crystal & functional & remark & minimum O-O separation [Å] & min. O–Ti distance, d_min [Å] & minimum Ti-Ti separation [Å] \\
\hline
the (212) twin boundary in rutile TiO2 & r2SCAN & may depend on the cell's size & 2.36 & 1.76 & 2.89 \\